{"compound": "aqueous reaction in which HO2⁻, keeping its O-O bond, cleaves the Ti-N bond of Ti(OH)3-NHTi(OH)3, modelling the oxidized surface of a nitride of Ti", "system": "1 M etchant, 3 extra explicit solvent waters, competing path to the lowest found, bond from metal to incoming group forms first", "method": "PBE0-D3(BJ)/SMD//B3LYP-D4", "remark": "this method missed its lab check; the metal has fewer neighbors than in many solids, so may react far more easily than its film; the metal may hold too few waters; ωB97M-V's barriers on metals are below measured ones; forms with a further bridge, which can be much lower, were left out", "Gibbs energy barrier at 25 °C (largest rise from the reactants or any minimum reached first) [kJ/mol]": 23.6}
{"compound": "reaction of H3PO4 with Ga(OH)2(H2O)–OGa(OH)2(H2O) (model compound for Ga2O3) that cleaves the Ga–O linkage in aqueous solution", "system": "3 additional explicit water molecules, 1 M etchant, pathway in which the metal first binds the incoming group", "method": "ωB97M-V/SMD//B3LYP-D4", "remark": "this method missed its lab check; the metal has fewer neighbors than in many solids, so may react far more easily than its film; the metal may hold too few waters; ωB97M-V's barriers on metals are below measured ones; forms with a further bridge, which can be much lower, were left out", "Gibbs energy barrier at 25 °C (largest rise from the reactants or any minimum reached first) [kJ/mol]": 28.5, "log10 of the Eyring rate per bond in s⁻¹ (25 °C, 1 mol/L of etchant)": 7.8}
{"compound": "the aqueous cleavage of the Ti-O bond of TiF3-OSi(OH)3 (a cluster model of a silicate of Ti) by H3PO4", "system": "3 further explicit waters, etchant at 1 mol/L, a path on which the metal first binds the new group", "method": "r2SCAN-D4/SMD//B3LYP-D4", "remark": "this method missed its lab check; the metal has fewer neighbors than in many solids, so may react far more easily than its film; the metal may hold too few waters; ωB97M-V's barriers on metals are below measured ones; forms with a further bridge, which can be much lower, were left out", "Gibbs energy barrier at 25 °C (largest rise from the reactants or any minimum reached first) [kJ/mol]": 51.1, "log10 of the Eyring rate per bond in s⁻¹ (25 °C, 1 mol/L of etchant)": 3.8}
{"compound": "Zr–O bond cleavage by F⁻ in the zirconium silicate cluster model ZrF3-OSi(OH)3 in aqueous solution", "system": "3 additional explicit water molecules, 1 M etchant, pathway in which the metal first binds the incoming group", "method": "LC-ωPBE-D3(BJ)/SMD//B3LYP-D4", "remark": "this method missed its lab check; rough, as its top isn't a saddle; the metal has fewer neighbors than in many solids, so may react far more easily than its film; the metal may hold too few waters; ωB97M-V's barriers on metals are below measured ones; forms with a further bridge, which can be much lower, were left out", "Gibbs energy barrier at 25 °C (largest rise from the reactants or any minimum reached first) [kJ/mol]": 50.7, "log10 of the Eyring rate per bond in s⁻¹ (25 °C, 1 mol/L of etchant)": 3.9}
{"compound": "aqueous oxidation of the Si-H bond of Si(CH3)3-H (a cluster model of hydrogen-rich SiC or SiCO) by HO2⁻", "system": "3 further explicit waters, etchant at 1 mol/L, a second alternative to the lowest path found, multistep oxidation", "method": "r2SCAN-D4/SMD//B3LYP-D4", "remark": "this method missed its lab check", "Gibbs energy barrier at 25 °C (largest rise from the reactants or any minimum reached first) [kJ/mol]": 76.8}
{"compound": "Ge-Ge bond scission of the Ge model cluster GeH(GeH3)(OH)-GeH3 by F⁻ in the presence of NH4⁺ in water", "system": "3 extra waters included explicitly, relative to the preassociated etchant at 1 M, direct path without adduct, other than the lowest found", "method": "ωB97M-V/C-PCM//B3LYP-D4", "remark": "this method missed its lab check; ωB97M-V's barriers for Ge and SiGe are far above those from measured etch rates", "Gibbs energy barrier at 25 °C (largest rise from the reactants or any minimum reached first) [kJ/mol]": 125.9}
{"compound": "aqueous-phase Ge–O bond scission in the cluster model Ge(GeH3)3–OGeH3 of native GeOx, etchant HCl", "system": "3 additional explicit water molecules, 1 M preassociated etchant, associative pathway", "method": "r2SCAN-D4/SMD//B3LYP-D4", "remark": "this method missed its lab check; rough, as its top isn't a saddle", "Gibbs energy barrier at 25 °C (largest rise from the reactants or any minimum reached first) [kJ/mol]": 39.6, "log10 of the Eyring rate per bond in s⁻¹ (25 °C, 1 mol/L of preassociated etchant)": 5.9}
{"compound": "Si-H oxidation in Si(SiH3)(OH)2-H by H2O2 with HCl in water (Si cluster model)", "system": "microsolvated by 3 additional waters, 1 M etchant with its components preassociated, oxidation via a stepwise route", "method": "ωB97M-V/SMD//B3LYP-D4", "remark": "this method missed its lab check", "Gibbs energy barrier at 25 °C (largest rise from the reactants or any minimum reached first) [kJ/mol]": 107.6, "log10 of the Eyring rate per bond in s⁻¹ (25 °C, 1 mol/L of preassociated etchant)": -6.1}
{"compound": "Si-O bond-breaking step in wet etching of low-k SiCOH (modeled by the Si(CH3)(OH)2-OSiH3 cluster) by HF in water", "system": "6 added explicit waters, c(etchant) = 1 mol/L, along the associative path", "method": "PBE0-D3(BJ)/SMD//B3LYP-D4", "remark": "this method missed its lab check", "Gibbs energy barrier at 25 °C (largest rise from the reactants or any minimum reached first) [kJ/mol]": 62.3, "log10 of the Eyring rate per bond in s⁻¹ (25 °C, 1 mol/L of etchant)": 1.9}
{"compound": "reaction of HF with Si(OH)3–OSi(OH)2F (model compound for SiO2) that cleaves the Si–O linkage in aqueous solution", "system": "3 added explicit waters, c(etchant) = 1 mol/L, along the associative path", "method": "ωB97M-V/SMD//B3LYP-D4", "remark": "this method missed its lab check", "Gibbs energy barrier at 25 °C (largest rise from the reactants or any minimum reached first) [kJ/mol]": 46.6, "log10 of the Eyring rate per bond in s⁻¹ (25 °C, 1 mol/L of etchant)": 4.6, "log10 of the second-order Eyring rate constant per bond in L mol⁻¹ s⁻¹ (25 °C, dilute limit)": 4.6}
{"compound": "aqueous cleavage of the Si-F bond of Si(OSiH3)3-F (a cluster model of fluorinated SiO2) by OH⁻", "system": "3 added explicit waters, c(etchant) = 1 mol/L, along the associative path", "method": "ωB97M-V/C-PCM//B3LYP-D4", "remark": "this method missed its lab check; rough, as its top isn't a saddle", "Gibbs energy barrier at 25 °C (largest rise from the reactants or any minimum reached first) [kJ/mol]": 39.3, "log10 of the Eyring rate per bond in s⁻¹ (25 °C, 1 mol/L of etchant)": 5.9}
{"compound": "the aqueous oxidation of the Si-H bond of SiH2(OH)-H by H2O2", "system": "3 further explicit waters, etchant at 1 mol/L, multistep oxidation", "method": "LC-ωPBE-D3(BJ)/SMD//B3LYP-D4", "remark": "this method missed its lab check", "Gibbs energy barrier at 25 °C (largest rise from the reactants or any minimum reached first) [kJ/mol]": 127.3, "log10 of the Eyring rate per bond in s⁻¹ (25 °C, 1 mol/L of etchant)": -9.5}
{"compound": "the aqueous oxidation of the Si-H bond of SiH2(GeH3)-H (a cluster model of SiGe) by H2O2 with HCl", "system": "3 further explicit waters, etchant at 1 mol/L, its parts already together, one-step oxidation", "method": "PBE0-D3(BJ)/SMD//B3LYP-D4", "remark": "this method missed its lab check", "Gibbs energy barrier at 25 °C (largest rise from the reactants or any minimum reached first) [kJ/mol]": 118.8, "log10 of the Eyring rate per bond in s⁻¹ (25 °C, 1 mol/L of preassociated etchant)": -8.0}
{"compound": "reaction of HF with Ti(OH)F2–OTi(OH)3 (model compound for TiO2) that cleaves the Ti–O linkage in aqueous solution", "system": "1 M etchant, 3 extra explicit solvent waters, competing path to the lowest found, bond from metal to incoming group forms first", "method": "ωB97M-V/SMD//B3LYP-D4", "remark": "this method missed its lab check; the metal has fewer neighbors than in many solids, so may react far more easily than its film; the metal may hold too few waters; ωB97M-V's barriers on metals are below measured ones; forms with a further bridge, which can be much lower, were left out", "Gibbs energy barrier at 25 °C (largest rise from the reactants or any minimum reached first) [kJ/mol]": 65.6}
{"compound": "hydrolysis of the Si–N bond in the silicon nitride cluster model SiF3-NHSiH3 by water in aqueous solution", "system": "associative mechanism, in pure water, 4 extra water molecules treated explicitly", "method": "ωB97M-V/SMD//B3LYP-D4", "remark": "this method missed its lab check; rough, as its top isn't a saddle; ωB97M-V's Si-N barriers are far below those from measured etch rates", "Gibbs energy barrier at 25 °C (largest rise from the reactants or any minimum reached first) [kJ/mol]": 23.1, "log10 of the Eyring rate per bond in s⁻¹ (25 °C, in pure water)": 8.8}
{"compound": "B-O bond-breaking reaction in wet etching of borosilicate glass (modeled as a B(OH)2-OSi(OH)3 cluster) by aqueous OH⁻", "system": "no additional explicit waters, 1 M etchant, associative pathway", "method": "r2SCAN-D4/SMD//B3LYP-D4", "remark": "this method missed its lab check; with so few waters the barrier may be far off", "Gibbs energy barrier at 25 °C (largest rise from the reactants or any minimum reached first) [kJ/mol]": 52.7, "log10 of the Eyring rate per bond in s⁻¹ (25 °C, 1 mol/L of etchant)": 3.6}
{"compound": "reaction of HF with GaF2(H2O)–OGa(OH)2(H2O) (model compound for Ga2O3) that cleaves the Ga–O linkage in aqueous solution", "system": "3 additional explicit water molecules, 1 M etchant, pathway in which the metal first binds the incoming group", "method": "ωB97M-V/SMD//B3LYP-D4", "remark": "this method missed its lab check; the metal has fewer neighbors than in many solids, so may react far more easily than its film; the metal may hold too few waters; ωB97M-V's barriers on metals are below measured ones; forms with a further bridge, which can be much lower, were left out", "Gibbs energy barrier at 25 °C (largest rise from the reactants or any minimum reached first) [kJ/mol]": 44.9, "log10 of the Eyring rate per bond in s⁻¹ (25 °C, 1 mol/L of etchant)": 4.9}
{"compound": "aqueous cleavage of the Si-O bond of Si(OH)2-O in the ring Si(OH)2O(SiH2O)2 (a cluster model of strained SiO2) by HF with HCl", "system": "3 additional explicit water molecules, 1 M preassociated etchant, associative pathway", "method": "ωB97M-V/C-PCM//B3LYP-D4", "remark": "this method missed its lab check", "Gibbs energy barrier at 25 °C (largest rise from the reactants or any minimum reached first) [kJ/mol]": 63.3, "log10 of the Eyring rate per bond in s⁻¹ (25 °C, 1 mol/L of preassociated etchant)": 1.7}
{"compound": "aqueous oxidation of the Si-Sb bond of Si(OH)3-SbH2 (a cluster model of antimony-doped silicon) by peracetic acid", "system": "3 further explicit waters, etchant at 1 mol/L, a second alternative to the lowest path found, multistep oxidation", "method": "r2SCAN-D4/SMD//B3LYP-D4", "remark": "this method missed its lab check; rough, as a constrained structure stands in for a saddle", "Gibbs energy barrier at 25 °C (largest rise from the reactants or any minimum reached first) [kJ/mol]": 36.8}
{"compound": "aqueous HF-assisted H2O2 oxidation of the Si-H bond of Si(GeH3)3-H, a cluster model for SiGe", "system": "3 extra explicit H2O, preassociated etchant at 1 mol/L, concerted oxidation", "method": "ωB97M-V/SMD//B3LYP-D4", "remark": "this method missed its lab check", "Gibbs energy barrier at 25 °C (largest rise from the reactants or any minimum reached first) [kJ/mol]": 145.1, "log10 of the Eyring rate per bond in s⁻¹ (25 °C, 1 mol/L of preassociated etchant)": -12.6}
{"compound": "cleavage of the Si–N bond of the silicon nitride cluster model Si(OH)3-NH2 by H3PO4 in aqueous solution", "system": "no additional explicit waters, 1 M etchant, associative pathway", "method": "DLPNO-CCSD(T)/CBS//B3LYP-D4 plus ωB97M-V/SMD solvation", "remark": "this method missed its lab check; ωB97M-V's Si-N barriers are far below those from measured etch rates", "Gibbs energy barrier at 25 °C (largest rise from the reactants or any minimum reached first) [kJ/mol]": 22.6, "log10 of the Eyring rate per bond in s⁻¹ (25 °C, 1 mol/L of etchant)": 8.8}
{"compound": "aqueous cleavage of the Zn-O bond of Zn(OH)(H2O)2-OSn(OH)3 (a cluster model of an oxide of In, Ga, Zn or Sn, such as IGZO or ITO) by water", "system": "+3 explicit H2O, pure H2O, hydrolysis", "method": "LC-ωPBE-D3(BJ)/SMD//B3LYP-D4", "remark": "this method missed its lab check; the metal has fewer neighbors than in many solids, so may react far more easily than its film; the metal may hold too few waters; ωB97M-V's barriers on metals are below measured ones; forms with a further bridge, which can be much lower, were left out", "Gibbs energy barrier at 25 °C (largest rise from the reactants or any minimum reached first) [kJ/mol]": 34.2, "log10 of the Eyring rate per bond in s⁻¹ (25 °C, in pure water)": 6.8}
{"compound": "HF2⁻-mediated Ge–Si bond breaking with NH4⁺ participation in the SiGe model compound GeH2(OH)-SiH3 in water", "system": "3 more waters included explicitly, 1 mol dm⁻³ etchant with its components already associated, proceeds directly with no adduct", "method": "r2SCAN-D4/SMD//B3LYP-D4", "remark": "this method missed its lab check; ωB97M-V's barriers for Ge and SiGe are far above those from measured etch rates", "Gibbs energy barrier at 25 °C (largest rise from the reactants or any minimum reached first) [kJ/mol]": 142.8, "log10 of the Eyring rate per bond in s⁻¹ (25 °C, 1 mol/L of preassociated etchant)": -12.2}
{"compound": "cleavage of the Si–O bond by aqueous HF2⁻ in the SiF3-OSiH3 cluster model of SiO2", "system": "2 added explicit waters, c(etchant) = 1 mol/L, along the associative path", "method": "DLPNO-CCSD(T)/CBS//B3LYP-D4 plus ωB97M-V/SMD solvation", "remark": "this method missed its lab check; rough, as its top isn't a saddle", "Gibbs energy barrier at 25 °C (largest rise from the reactants or any minimum reached first) [kJ/mol]": 29.2, "log10 of the Eyring rate per bond in s⁻¹ (25 °C, 1 mol/L of etchant)": 7.7}